Calculated properties

compound  symmetry  case  theory  remark  result
Ba4TeI4  C2/m  (001)-oriented surface, thickness t = 10.3 Å  r²SCAN  -  average nearest-neighbour interatomic distance 3.407 Å; film thickness measured between the outermost atomic centers 8.428 Å; minimum nearest-neighbour distance 3.308 Å
La-Pd-Cu-Ga compound La2Pd4CuGa3  P-4m2  neutral Pd-site vacancy (site 3 of 3), 30-atom simulation cell, with respect to the elemental phases  SevenNet-0 (machine-learned potential)  doubtful: it relaxed to a cell whose proportions differ from the given one's by over 8%  defect formation enthalpy ΔHf 1.39 eV
tungsten molybdenum sulfide WMo2S6  -  Sc at the W position in a sheet, substituted fraction x = 1/4  r²SCAN  -  electron work function 6.02 eV
TaMoS4  Pmma  sheet, 3 layers  LDA  -  electron work function 6.31 eV
Sc6Se2S3  C2/m  Cl at the S position (site 2 of 2), substituted fraction x = 1/9  HSE06  -  energy of substitution 2.10 eV
Ti-Cu-Ni compound TiCu3Ni2  R3m  -  r²SCAN  -  bulk modulus B 180 GPa
Rh-Ni-Al compound Rh2NiAl3  P4/mmm  -  HSE06  -  volume 12.7 Å³ per atom
Sn2Ge3S2Se3  Cm  (010) surface, 4.0 Å film  TM  doubtful: it includes the strain energy of another functional's geometry  surface energy σ 0.21 J m⁻²
ordered BeSn0.5Ge0.5P2  I-4  -  PBEsol  -  effective mass of electrons 0.33 mₑ
strontium lanthanum fluoride Sr2LaF8  Immm  (001)-oriented surface, thickness t = 12.1 Å  PBEsol  -  surface energy σ 0.60 J m⁻²
HfGe2  P6222  (0001) surface, 21.0 Å film  r2SCAN+SOC  -  mean density of states in a window of roughly ±0.2 eV centred on EF 0.424 states/eV per atom
Ti-Co-Ga compound Ti2CoGa3  P63/mmc  (10-10)-oriented surface, thickness t = 4.3 Å  r²SCAN  -  magnetization M 0.55 μ_B/atom